Calculated properties

* Sn2S3Se (Fmm2), at 12 GPa: HSE06+D3(BJ) volume 18.4 Å³/atom
* Sb2S2Se (Immm): r²SCAN0 volume 26.7 Å³/atom